{"compound": "BaCu₂SiTe₃Se", "space_group": "Cm", "method": "DFT (PBEsol)", "remark": "without LO-TO splitting", "highest zone-center phonon [cm⁻¹]": 379}